Relaxed structures from a DFT study of interstitial O near the interface of orthorhombic Hf0.5Zr0.5O2(100) on amorphous Al2O3

They can include metastable forms and reference structures, such as a clean host or a free molecule. Learned potentials proposed many of the starting structures, and made any amorphous part.

A periodic cell (Al54Hf25O182Zr25, charge +1, net moment 1 μB), relaxed in HSE06:
286
Lattice="11.3069 0 0 0.0483 11.343 0 0 0 24.4208" pbc="T T T"
O 7.152 4.032 0.029
O 2.351 5.88 0.005
O 6.231 1.64 0.093
O 3.644 8.177 0.117
O 7.592 8.655 0.092
O 4.492 10.803 0.104
O 1.414 3.4 0.186
O 4.7 4.53 0.215
O 8.809 6.147 0.246
O 10.07 10.129 0.368
O 8.991 2.191 0.487
O 11.045 6.487 0.469
O 1.802 10.984 0.518
Zr 6.425 11.148 0.95
Zr 1.925 1.63 1.134
Zr 4.168 6.402 1.073
Zr 8.887 4.217 1.177
Zr 11.081 8.514 1.311
Hf 9.876 0.648 1.541
Hf 5.536 3.061 1.464
Hf 1.113 5.031 1.481
Hf 7.56 7.237 1.535
Hf 3.272 9.739 1.465
O 3.789 1.854 1.794
O 8.176 10.97 1.963
O 10.667 4.052 2.08
O 1.554 8.617 2.073
O 5.926 6.212 2.253
O 9.472 7.92 2.428
O 0.419 1.143 2.491
O 7.315 3.417 2.546
O 2.835 5.637 2.534
O 5.109 10.221 2.461
O 6.058 1.234 2.696
O 3.861 8.013 2.735
O 1.636 3.413 2.797
O 8.366 5.675 2.795
O 10.61 10.227 2.817
O 0.398 6.394 3.076
O 7.125 8.556 3.098
O 2.664 10.967 3.099
O 9.407 1.783 3.205
O 4.899 3.961 3.215
Zr 4.366 0.636 3.735
Zr 8.818 9.665 3.73
Zr 11.161 2.884 3.805
Zr 2.126 7.423 3.801
Zr 6.6 5.134 3.877
Hf 7.568 1.842 4.082
Hf 3.1 4.08 4.138
Hf 9.899 6.358 4.086
Hf 5.342 8.648 4.099
Hf 0.833 10.896 4.107
O 3.206 2.021 4.629
O 0.969 8.86 4.643
O 7.742 11.118 4.622
O 10.03 4.335 4.661
O 5.473 6.621 4.714
O 0.168 1.277 5.121
O 2.428 5.824 5.122
O 9.232 8.098 5.082
O 4.704 10.389 5.111
O 6.952 3.533 5.176
O 5.826 1.292 5.371
O 1.335 3.539 5.413
O 8.12 5.824 5.379
O 3.576 8.12 5.378
O 10.382 10.368 5.403
O 8.863 2.029 5.812
O 4.37 4.3 5.837
O 11.152 6.575 5.795
O 6.648 8.862 5.79
O 2.109 11.085 5.817
Zr 1.962 1.781 6.422
Zr 8.755 4.077 6.424
Zr 4.236 6.363 6.422
Zr 11.015 8.628 6.405
Zr 6.515 10.894 6.402
Hf 9.983 0.609 6.728
Hf 0.969 5.137 6.735
Hf 7.769 7.414 6.722
Hf 5.502 2.865 6.756
Hf 3.263 9.688 6.753
O 3.789 1.717 7.306
O 10.588 3.983 7.298
O 6.086 6.262 7.257
O 1.538 8.586 7.294
O 8.323 10.822 7.304
O 0.463 1.105 7.72
O 2.738 5.662 7.701
O 7.271 3.403 7.752
O 9.535 7.946 7.753
O 5.055 10.198 7.788
O 6.146 1.142 8.036
O 8.452 5.667 7.986
O 3.9 7.949 8.001
O 10.656 10.197 8.017
O 1.618 3.382 8.056
O 0.387 6.289 8.443
O 7.177 8.517 8.445
O 9.413 1.758 8.471
O 4.908 3.976 8.481
O 2.696 10.809 8.491
Zr 6.634 5.145 9.018
Zr 2.129 7.366 9.015
Zr 4.398 0.565 9.061
Zr 11.12 2.848 9.055
Zr 8.86 9.697 9.079
Hf 0.836 10.799 9.305
Hf 7.618 1.826 9.425
Hf 3.113 3.981 9.381
Hf 9.894 6.371 9.362
Hf 5.396 8.558 9.414
O 5.39 6.523 9.828
O 0.949 8.795 9.922
O 3.214 1.949 9.96
O 10.075 4.348 9.984
O 7.723 11.144 9.972
O 2.461 5.716 10.231
O 0.22 1.179 10.286
O 7.027 3.57 10.335
O 9.297 8.102 10.41
O 8.071 5.867 10.543
O 4.747 10.316 10.504
O 10.32 10.414 10.618
O 5.75 1.324 10.716
O 1.313 3.46 10.717
O 3.535 8.045 10.662
O 6.773 8.872 11.01
O 8.891 1.997 11.151
O 4.367 4.217 11.218
O 11.121 6.594 11.172
O 2.119 10.916 11.197
Zr 1.873 1.546 11.553
Zr 4.103 6.262 11.641
Zr 11.055 8.725 11.646
Zr 8.615 4.142 11.65
Zr 6.513 10.837 11.704
Hf 0.797 5.026 11.901
Hf 7.87 7.394 11.969
Hf 3.382 9.515 12.124
Hf 9.989 0.578 12.173
Hf 5.327 2.717 12.227
O 5.899 6.816 12.351
O 10.419 4.096 12.636
O 2.363 5.917 12.716
O 8.433 10.641 12.702
O 3.403 1.993 12.806
O 1.493 8.51 12.795
O 0.356 1.594 12.913
O 7.101 3.365 12.959
O 8.307 5.685 13.098
O 9.68 8.036 13.122
O 11.095 10.315 13.107
O 6.108 0.899 13.207
O 5.185 9.796 13.187
O 3.812 7.699 13.428
O 1.333 3.862 13.758
O 7.379 8.244 13.827
O 9.412 1.939 13.892
Al 10.949 2.952 13.915
Al 5.622 7.785 13.9
O 2.841 10.43 13.907
O 4.459 3.828 14.101
Al 2.105 7.112 14.069
Al 8.68 9.469 14.08
Al 2.889 3.03 14.163
Al 1.177 9.86 14.181
Al 7.918 2.709 14.357
O 0.347 6.295 14.49
Al 10.212 7.29 14.725
Al 6.398 0.315 14.835
Al 7.695 5.716 14.752
O 5.952 6.085 14.815
Al 4.192 9.942 15.006
Al 4.498 5.174 15.217
O 2.796 5.827 15.345
O 1.588 8.401 15.295
O 7.775 10.533 15.252
O 1.994 1.981 15.358
O 8.121 4.112 15.421
Al 1.061 4.821 15.446
O 10.035 8.995 15.38
O 6.987 1.804 15.492
O 5.243 8.522 15.496
O 10.836 3.796 15.579
O 0.727 10.914 15.628
O 8.932 6.579 15.729
O 5.041 11.329 15.788
O 2.367 3.28 15.961
O 3.199 9.976 16.541
Al 1.563 0.762 16.571
Al 10.973 9.897 16.584
Al 9.408 3.949 16.66
Al 2.206 8.635 16.949
Al 8.185 10.297 16.949
O 4.465 4.928 16.972
Al 6.108 8.142 16.997
Al 7.33 2.001 17.181
O 1.161 5.307 17.239
O 9.079 2.302 17.316
O 7.842 8.622 17.312
O 6.662 6.46 17.439
O 9.791 10.858 17.43
Al 2.925 5.674 17.485
Al 4.341 11.025 17.483
Al 8.564 6.877 17.641
O 7.278 0.298 17.732
O 2.8 0.728 17.816
O 0.424 1.313 17.794
O 3.099 7.399 17.786
O 0.717 9.175 17.816
O 6.447 3.224 17.916
Al 5.95 4.867 17.92
O 5.338 9.436 17.918
O 9.017 5.074 17.977
Al 10.05 1.133 18.289
O 10.315 7.177 18.272
Al 0.211 5.888 18.599
O 5.048 0.322 18.997
Al 1.641 1.118 19.186
O 3.105 5.37 19.318
Al 0.036 8.357 19.311
Al 6.875 0.131 19.441
O 1.208 7.029 19.509
Al 4.999 9.238 19.606
O 5.851 4.955 19.684
O 7.98 6.816 19.725
O 10.206 2.153 19.797
O 1.679 2.866 19.756
O 10.857 4.77 19.791
Al 3.053 7.259 19.756
O 8.827 0.222 19.923
Al 9.039 5.151 19.93
O 4.993 7.503 19.878
O 3.223 9.216 19.857
O 0.54 11.202 20.003
O 9.825 8.933 20.134
O 4.447 2.846 20.341
O 8.11 3.722 20.311
Al 3.057 3.905 20.256
Al 6.306 6.476 20.342
O 6.414 10.05 20.35
Al 4.438 1.093 20.447
O 6.819 1.633 20.371
Al 0.089 3.238 20.418
O 2.764 0.552 20.498
Al 6.271 3.389 20.461
Al 8.604 2.011 20.628
Al 10.26 10.608 20.657
Al 2.054 10.253 20.754
O 0.815 8.964 20.994
Al 8.902 7.718 21.131
O 9.305 5.997 21.557
O 3.031 7.183 21.836
O 4.994 0.309 21.967
O 2.519 4.313 21.962
O 7.728 8.738 22.02
O 0.223 2.786 22.128
O 6.404 6.285 22.087
Al 6.316 10.313 22.105
O 6.224 3.546 22.281
O 8.732 2.077 22.402
Al 0.261 8.131 22.42
O 2.772 10.107 22.436
O 10.276 10.598 22.409
O 0.465 6.367 22.477
O 5.298 8.914 22.574
Al 2.129 5.915 22.675
O 9.851 8.007 22.843
Al 3.598 8.566 22.807
Al 1.794 2.99 22.929
Al 3.643 0.148 23.111
Al 6.599 7.806 23.115
Al 10.066 5.978 23.223
O 2.725 1.602 23.397
Al 7.292 2.546 23.377
Al 10.189 2.48 23.404
Al 6.05 5.006 23.393
Al 8.838 9.588 23.385
O 7.411 10.867 23.409
O 10.032 4.225 23.771
Al 0.245 10.71 23.796
O 0.767 8.941 23.867
O 11.151 1.118 24.226
O 5.997 6.693 24.365

A periodic cell (Al54Hf25O182Zr25, charge -1, net moment 1 μB), relaxed in HSE06:
286
Lattice="11.3069 0 0 0.0483 11.343 0 0 0 24.4208" pbc="T T T"
O 7.123 3.945 0.042
O 6.21 1.589 0.087
O 3.629 8.162 0.119
O 7.564 8.65 0.104
O 4.486 10.775 0.1
O 1.387 3.374 0.171
O 4.715 4.485 0.227
O 8.637 6.086 0.17
O 10.092 10.053 0.401
O 9.01 2.176 0.52
O 11.144 6.439 0.519
O 1.813 10.973 0.525
Zr 6.422 11.104 0.937
Zr 1.919 1.621 1.133
Zr 4.157 6.374 1.059
Zr 8.877 4.231 1.151
Zr 11.115 8.291 1.232
Hf 1.087 5.049 1.425
Hf 5.549 3.035 1.462
Hf 7.568 7.195 1.504
Hf 3.257 9.722 1.46
Hf 9.883 0.6 1.557
O 3.785 1.823 1.797
O 8.162 10.949 1.96
O 10.656 4.049 2.086
O 1.546 8.603 2.077
O 5.939 6.169 2.232
O 9.46 7.912 2.422
O 0.427 1.133 2.492
O 2.808 5.636 2.526
O 5.098 10.209 2.461
O 7.314 3.407 2.557
O 6.061 1.215 2.7
O 3.865 7.996 2.732
O 1.633 3.395 2.788
O 8.375 5.659 2.797
O 10.557 10.286 2.886
O 0.392 6.415 3.091
O 7.109 8.541 3.09
O 2.659 10.945 3.113
O 9.409 1.768 3.214
O 4.889 3.945 3.208
Zr 4.356 0.631 3.723
Zr 8.797 9.646 3.707
Zr 11.156 2.884 3.782
Zr 2.123 7.427 3.789
Zr 6.598 5.123 3.864
Hf 7.572 1.837 4.074
Hf 3.084 4.081 4.113
Hf 9.896 6.362 4.075
Hf 5.339 8.649 4.083
Hf 0.814 10.889 4.107
O 3.204 2.021 4.626
O 7.749 11.116 4.627
O 10.035 4.337 4.667
O 5.464 6.616 4.694
O 0.971 8.858 4.657
O 0.165 1.279 5.122
O 2.427 5.825 5.116
O 9.234 8.098 5.086
O 4.706 10.389 5.106
O 6.954 3.529 5.173
O 5.826 1.291 5.369
O 1.333 3.545 5.408
O 8.116 5.823 5.372
O 3.574 8.122 5.378
O 10.404 10.363 5.457
O 8.862 2.029 5.819
O 4.369 4.303 5.825
O 11.147 6.576 5.805
O 6.652 8.862 5.778
O 2.113 11.095 5.824
Zr 1.959 1.785 6.409
Zr 8.764 4.08 6.411
Zr 4.242 6.364 6.404
Zr 11.019 8.629 6.417
Zr 6.525 10.896 6.39
Hf 9.985 0.61 6.735
Hf 5.503 2.871 6.739
Hf 0.976 5.144 6.725
Hf 7.784 7.421 6.705
Hf 3.268 9.698 6.741
O 6.097 6.266 7.234
O 3.787 1.731 7.3
O 10.594 3.994 7.302
O 1.542 8.604 7.309
O 8.322 10.83 7.317
O 0.464 1.113 7.723
O 7.27 3.417 7.739
O 2.743 5.675 7.688
O 9.539 7.951 7.763
O 5.058 10.21 7.772
O 6.147 1.157 8.03
O 8.47 5.673 7.977
O 3.912 7.96 7.991
O 1.62 3.393 8.051
O 10.645 10.203 8.054
O 0.401 6.304 8.448
O 7.179 8.523 8.414
O 9.416 1.786 8.47
O 4.915 3.989 8.47
O 2.696 10.818 8.492
Zr 11.121 2.864 9.05
Zr 6.651 5.162 8.996
Zr 2.145 7.383 9.012
Zr 4.399 0.581 9.05
Zr 8.836 9.705 9.113
Hf 0.835 10.799 9.308
Hf 7.616 1.854 9.413
Hf 3.123 3.989 9.368
Hf 9.909 6.389 9.361
Hf 5.409 8.578 9.393
O 5.397 6.535 9.797
O 0.97 8.81 9.948
O 3.206 1.958 9.952
O 10.095 4.375 9.994
O 7.74 11.19 9.969
O 2.489 5.73 10.208
O 0.213 1.184 10.282
O 7.056 3.606 10.311
O 9.35 8.111 10.429
O 4.768 10.329 10.45
O 8.084 5.903 10.53
O 3.551 8.061 10.646
O 10.307 10.427 10.639
O 5.754 1.354 10.708
O 1.311 3.479 10.708
O 6.878 8.911 10.931
O 8.905 2.043 11.14
O 4.382 4.215 11.203
O 11.145 6.616 11.198
O 2.148 10.928 11.223
Zr 1.858 1.556 11.539
Zr 8.613 4.169 11.648
Zr 4.148 6.264 11.601
Zr 11.081 8.757 11.683
Zr 6.489 10.851 11.693
Hf 0.793 5.032 11.903
Hf 7.912 7.426 11.967
Hf 3.403 9.498 12.14
Hf 9.97 0.619 12.171
Hf 5.301 2.711 12.253
O 5.95 6.848 12.29
O 10.423 4.127 12.646
O 2.404 5.861 12.688
O 8.399 10.713 12.723
O 3.36 2.005 12.791
O 0.344 1.656 12.91
O 7.099 3.346 12.941
O 1.519 8.522 12.856
O 5.258 9.676 12.982
O 11.149 10.428 13.045
O 8.328 5.717 13.072
O 5.954 0.885 13.216
O 9.717 8.172 13.212
O 3.853 7.628 13.34
O 1.33 3.878 13.827
Al 5.611 7.83 13.846
O 9.393 1.99 13.923
Al 10.935 2.992 13.933
O 7.38 8.207 13.851
Al 2.184 7.065 14.011
O 2.883 10.368 13.977
O 4.491 3.769 14.103
Al 8.509 9.568 14.124
Al 2.886 3.006 14.179
Al 1.139 10.035 14.181
Al 7.886 2.757 14.387
O 0.427 6.366 14.473
Al 7.764 5.862 14.742
O 5.974 6.099 14.773
Al 10.381 7.551 14.819
Al 6.19 0.373 14.878
Al 4.576 5.119 15.211
O 2.826 5.595 15.342
O 0.405 8.756 15.273
Al 3.958 9.799 15.288
O 7.496 10.563 15.253
O 8.102 4.209 15.392
Al 1.019 4.923 15.406
O 2.356 8.145 15.438
O 6.905 1.847 15.497
O 5.211 8.517 15.487
O 2.326 2.362 15.627
O 10.825 3.878 15.576
O 9.596 9.406 15.567
O 0.84 11.165 15.643
O 9.061 6.688 15.725
O 4.861 11.304 15.827
Al 1.69 1.089 16.538
Al 11.092 10.004 16.53
Al 9.378 4.024 16.626
O 3.129 9.972 16.837
Al 8.365 10.255 16.812
O 4.545 4.857 16.97
Al 6.151 8.178 16.987
Al 7.358 1.948 17.186
O 9.104 2.348 17.202
O 1.206 5.226 17.237
Al 2.254 8.553 17.179
O 6.7 6.47 17.394
O 7.859 8.64 17.378
Al 2.987 5.569 17.495
O 9.92 10.952 17.494
Al 4.319 11.081 17.565
O 7.417 0.261 17.74
Al 8.591 6.909 17.659
O 0.521 1.5 17.807
O 2.85 0.834 17.865
O 6.524 3.197 17.945
Al 6.047 4.851 17.904
O 3.185 7.278 17.88
O 0.714 9.151 17.859
O 5.344 9.415 17.928
O 8.97 5.083 17.977
Al 10.156 1.253 18.135
O 10.353 7.115 18.3
Al 0.253 5.826 18.613
O 5.13 0.337 18.987
Al 1.684 1.093 19.21
O 3.118 5.271 19.336
Al 0.053 8.312 19.33
Al 6.95 0.056 19.444
O 1.239 6.975 19.512
Al 5.005 9.168 19.602
O 5.908 4.938 19.665
O 8 6.799 19.738
O 10.155 2.049 19.76
O 1.672 2.807 19.847
O 10.852 4.683 19.754
Al 3.092 7.168 19.801
O 3.23 9.155 19.848
Al 9.049 5.123 19.945
O 5.013 7.447 19.917
O 0.575 11.19 20.028
O 8.722 0.104 20.172
O 9.857 8.885 20.165
O 8.148 3.672 20.334
Al 3.057 3.835 20.3
O 6.8 1.604 20.364
O 4.469 2.821 20.351
Al 0.043 3.145 20.412
Al 6.298 3.364 20.44
Al 6.341 6.444 20.363
O 6.385 10 20.355
O 2.838 0.496 20.493
Al 4.519 1.067 20.453
Al 8.58 1.919 20.663
Al 10.265 10.583 20.675
Al 2.081 10.216 20.751
O 0.847 8.92 20.99
Al 8.922 7.683 21.149
O 9.349 5.977 21.563
O 3.065 7.133 21.83
O 5.034 0.291 21.991
O 2.512 4.269 21.981
O 7.76 8.71 22.038
O 0.176 2.731 22.13
O 6.458 6.248 22.099
Al 6.347 10.278 22.104
O 6.225 3.531 22.268
O 8.717 2.048 22.433
Al 0.277 8.103 22.422
O 2.807 10.072 22.424
O 10.32 10.534 22.433
O 0.482 6.344 22.459
O 5.32 8.881 22.581
Al 2.135 5.88 22.671
Al 3.619 8.531 22.808
Al 1.758 2.947 22.918
O 9.874 7.963 22.914
Al 3.653 0.125 23.099
Al 6.618 7.773 23.124
Al 10.07 5.983 23.296
O 2.713 1.571 23.382
Al 7.253 2.499 23.364
Al 10.168 2.45 23.443
Al 6.068 4.98 23.41
Al 8.863 9.564 23.415
O 7.434 10.843 23.415
O 10.043 4.21 23.788
Al 0.253 10.656 23.835
O 0.822 8.916 23.85
O 11.142 1.073 24.242
O 5.931 6.679 24.342
O 2.433 5.816 24.396
